DFT results

Task: estimate the ωB97M-V//r2SCAN+rVV10 result for SiCl4 on clean β-Si3N4(0001) (molecular adsorption, coverage 0.67 nm⁻²) (remark: not checked against measurements; the surface is metastable, as it has a lower form; at best metastable, as a reacted form is lower in r2SCAN+rVV10).
Answer: Ead (negative values indicate attraction to the surface) -2.96 eV

Task: estimate the r2SCAN+rVV10 result for ZnEt2 adsorbed on bare θ-TaN(0001), ending in Ta (coverage 1.12 per nm², intact) (remark: this method missed its lab check; the surface is metastable, as it has a lower form; at best metastable, as a reacted form is lower in r2SCAN+rVV10).
Answer: Ead (negative values indicate attraction to the surface) -2.40 eV

Q: What does HSE06-D3//r2SCAN+rVV10 give for HNMe2 adsorbed on fluorinated anatase TiO2(101), with 5.2 terminal F and 5.2 bridging F per nm² (coverage 0.86 per nm², intact) (remark: not checked against measurements)?
A: The Ead (negative values indicate attraction to the surface) is -0.75 eV.

Q: What does ωB97M-V//r2SCAN+rVV10 give for NH2 adsorbed on silanol-terminated α-cristobalite SiO2(101), 4.9 single (non-geminal) silanols per nm² (molecular adsorption, coverage 0.61 nm⁻²) (remark: the same calculation in r2SCAN+rVV10 missed its lab check)?
A: The Ead (negative values indicate attraction to the surface) is -0.53 eV.

Task: estimate the RPBE-D3//r2SCAN+rVV10 result for ZnMe2 adsorbed on amorphous InGaZnO4 with 6.9 OH per nm² (molecular adsorption, coverage 0.86 nm⁻²) (remark: not checked against measurements; one small patch, and a learned potential made the glass; the surface is metastable, as it has a lower form).
Answer: Ead (negative values indicate attraction to the surface) -0.76 eV

Q: What does optB88-vdW//rev-vdW-DF2 give for Mo(CH2CHCH2)Cp(CO)2 adsorbed on Mo(110) precovered with 1.7 (Cp) per nm² (1.75 nm² cell) (remark: the same calculation in rev-vdW-DF2 missed its lab check on clean surfaces; an adsorbed state may be short-lived)?
A: The adsorption energy, with more negative values meaning stronger binding is -4.82 eV.

Task: estimate the r2SCAN+rVV10//rev-vdW-DF2 result for AlH(CH3)2 adsorbed on Al-terminated θ-CuAl2(001) precovered with 15.7 Al per nm² (in-plane cell area 1.46 nm²) (remark: the same calculation in rev-vdW-DF2 missed its lab check on clean surfaces).
Answer: adsorption energy, with more negative values meaning stronger binding -1.61 eV and change in E_ads with respect to the pristine surface (positive = less strongly bound) 0.11 eV

Q: What does RPBE//rev-vdW-DF2 give for CuCl adsorbed on Cu(111) (remark: the same calculation in rev-vdW-DF2 missed its lab check)?
A: The adsorption energy, with more negative values meaning stronger binding is -1.68 eV and the formation energy E_f with respect to solid copper and gaseous HCl and H2 is -0.05 eV.

Task: estimate the r2SCAN+rVV10 result for the H adatom on hydroxylated monoclinic HfO2(001) with 7.6 bridging OH per nm² (0.95 adsorbates per nm²) (remark: not checked against measurements).
Answer: Ead (negative values indicate attraction to the surface) -0.52 eV and binding energy relative to ½ H2 (negative = more stable than ½ H2) 1.81 eV

Task: estimate the rev-vdW-DF2 result for SiHF3 adsorbed on Si-terminated NiSi2(111) (remark: this method missed its lab check).
Answer: adsorption energy, with more negative values meaning stronger binding -0.20 eV and ΔEf (vs. HF(g), SiH4(g), H2(g)) -4.11 eV

Task: estimate the r2SCAN+rVV10 result for GaMe3 adsorbed on bare α-MoO3(010) (molecular adsorption, coverage 0.77 nm⁻²) (remark: not checked against measurements; the gap nearly closes, so it's sensitive to the cell and method; at best metastable, as a reacted form is lower in r2SCAN+rVV10).
Answer: Ead (negative values indicate attraction to the surface) -0.56 eV

Task: estimate the ωB97M-V//r2SCAN+rVV10 result for atomic O on the H-terminated Ge(111) surface, with every outermost Ge atom capped by one H (0.80 adsorbates per nm²) (remark: not checked against measurements; at best metastable, as a reacted form is lower in r2SCAN+rVV10; a bond of the surface opens).
Answer: Ead (negative values indicate attraction to the surface) -4.54 eV and binding energy relative to ½ O2 (negative = more stable than ½ O2) -1.86 eV